According to DD-PBE0, a doubly H-occupied O vacancy in amorphous indium gallium oxide (In/Ga = 1/5) (mean over sites) (remark: a learned potential made the glass; not checked against measurements) has a reaction energy (eV/H) for vacancy filling from gaseous H2, empty q = 0, filled q = 0, Fermi level pinned at the CBM, negative = favorable of 0.03 eV and a reaction energy (eV/H) for vacancy filling from gaseous H2, empty q = +2, filled q = 0, Fermi level pinned at the CBM, negative = favorable of -0.80 eV.
At the ωB97M-V/SMD//B3LYP-D4 with 12 explicit outer waters level, [Co(C6H5N3)(H2O)5]³⁺(aq) (octahedral, singlet, ligand bound by 1 ring N, protonated at ring N; ligand, in any protonation state: benzotriazole) shows a net intrinsic atomic orbital charge of the outer-sphere water molecules of 0.89 e.
At the HISS level, the Cl_O defect in amorphous InGaZnO4 with a low mass density of 5.24 g cm⁻³ (at an O site originally bonded to Ga at 1.82 Å, Zn at 1.90 Å, In at 2.11 Å, Fermi level at the conduction band minimum, against ½Cl2 and ½O2) (remark: a learned potential made the glass; not checked against measurements; one site in one model) shows a ΔEf (charge +1) of 2.35 eV.
At the HSE06//r2SCAN+rVV10 level, the removal of one surface atom as SiF4(g) on Si(111):H, one H on each top Si atom, after substituting F for 7.8 H per nm² (1.15 nm² cell) (remark: not checked against measurements; an upper bound) shows a removal energy at the easiest site found, with any ligands taken from the surface of 4.84 eV.
According to r²SCAN, a Si dangling-bond defect with one Si-O and two Si-Si back bonds near the interface between the HfO2/SiO2 gate dielectric and Si(001) (model 2) (0.6 Å into the Si from interface 4, the lower (001) face of Si against SiO2, Fermi level at the VBM of Si, against H2 molecules) (remark: one site in one model; not checked against measurements) has a formation energy of the defect in charge state +1 relative to the same site passivated by hydrogen of 1.40 eV, a formation energy of the defect in charge state 0 relative to the same site passivated by hydrogen of 1.33 eV and a formation energy of the defect in charge state -1 relative to the same site passivated by hydrogen of 2.20 eV.
According to transition-state theory on ωB97M-V//r2SCAN+rVV10, the reaction EtSH → SEt* + H* (by S-H scission; EtSH = ethanethiol) on a-Al2O3 (7.2 OH/nm²) (1.11 nm² cell, gas at 10 Pa) (remark: r2SCAN+rVV10 missed its lab check on sticking probabilities; one patch of a glass that a learned potential made; the product can fall back, so it assumes a further step that takes 1 s; the slab has a lower form; with estimated vibrations) has a log10 of the net rate per site in s⁻¹ at 150 °C, ignoring competing reactions of -11.7, a log10 of the net rate per site in s⁻¹ at 250 °C, ignoring competing reactions of -12.1, a log10 of the net rate per site in s⁻¹ at 350 °C, ignoring competing reactions of -12.4 and a log10 of the net rate per site in s⁻¹ at 450 °C, ignoring competing reactions of -12.6.
According to DD-PBE0 on HSE06 geometries, B substituting for Si paired with C substituting for N in β-N4Si3 [P63/m] (charge -1, spin 1/2, on the N site with 3 Si at a mean 1.73 Å, about Cs symmetry, nucleus: Si with 3 N at 1.74 to 1.76 Å and 1 C at 1.82 Å, 1.82 Å from the atom with the most spin, mean of 2 alike) (remark: the isotropic part lacks core polarization) has an isotropic part of the ²⁹Si hyperfine tensor of 42.9 MHz and a ²⁹Si dipolar hyperfine coupling T (A∥ = a_iso + 2T) of -2.07 MHz.
According to r²SCAN, bcc W(100) under a thin melt-quenched SiC layer (layer of 44 atoms per nm², mean of 2 samples, 161 Å² surface cell) (remark: a learned potential made the layer; the bare face reconstructs in this cell) has a mean length of the W–C bonds joining the added atoms to the substrate of 2.25 Å and a mean length of the W–Si bonds joining the added atoms to the substrate of 2.74 Å.
At the scalar-relativistic CCSD(T) level, the Cr–Re pair (neutral atoms, isolated) (lowest electronic state found, head-on collision, by centre-of-mass energy) (remark: not checked against measurements; lacks spin-orbit coupling, which matters here; less sure, as one determinant describes the pair poorly) shows an internuclear separation at closest approach for E = 1 eV of 1.658 Å and an internuclear separation at closest approach for E = 3 eV of 1.560 Å.
According to PBEsol (partly with r2SCAN force constants) + T-matrix and Boltzmann transport, Ta substituting for Ga in wurtzite GaN (charge +2, no free-carrier scattering, 1e20 defects/cm³, averaged over directions) (remark: the same calculation in r2SCAN missed its lab check on dopants that give free carriers; the defect's scattering is probably a little low; from a small supercell, whose images affect the defect strongly) has a reduction in lattice thermal conductivity at 300 K of 58 % and an added lattice thermal resistivity Δ(1/κL) at 300 K of 6.0 m K/kW.
At the CCSD(T)//ωB97X-D3(BJ) level, the gas-phase dissociative electron attachment e⁻ + Me2S → CH3SCH2 + H⁻ (parent molecule: dimethyl sulfide) (remark: not checked against measurements) shows a thermochemical threshold at 0 K of 3.25 eV.
At the ωB97M-V/SMD//B3LYP-D4 with no outer waters level, the C2H6NO2 monocation in an aqueous medium (singlet, protonated at O on N, amide N and carbonyl O; ligand, in any protonation state: acetohydroxamate) shows an IAO-derived charge q on the most negatively charged ligating atom of -0.46 e and an intrinsic atomic orbital (IAO) charge of the most positive hydrogen of 0.451 e.
At the RPBE//rev-vdW-DF2 level, the surface reaction RuO2_ads → RuO_ads + O_ads on single-crystal Ru(10-11) shows an Ea from the adsorbed reactant of 0.41 eV and a transition-state energy relative to the gas-phase reactant of -4.35 eV.
According to r2SCAN + spin-orbit coupling, In2LiRh [Fm-3m] (remark: not checked against measurements) has a ρ₀λ product (constant mean free path approximation) of 9.59 ×10⁻¹⁶ Ω m².
According to B3LYP-D4/C-PCM with 12 explicit outer waters, the aqueous [B(C6H5O2)(OH)2] complex (trigonal planar, singlet, ligand bound by 1 phenolic O, protonated at phenolic O; ligand, in any protonation state: catecholate) has a mean bond length from B to the ligand's phenolic O of 1.388 Å, a mean boron–oxygen distance for coordinated OH⁻ of 1.363 Å, a number of H-bonds donated by the solute to the outer waters of 3 and a number of hydrogen bonds accepted from outer-sphere water molecules of 3.
According to r²SCAN, an O vacancy near the interface of amorphous Al2O3 on amorphous InGaZn4O7 (3.7 Å into the amorphous InGaZn4O7 from interface 1, at a site bonded to 1 In + 3 Zn) (remark: one site in one model; a metastable level in HSE06; the glass itself may hold the carrier; the same calculation in HSE06 missed its lab check) has a trap energy ET − EV for the +1/0 transition, with respect to the a-InGaZn4O7 valence band of 0.82 eV.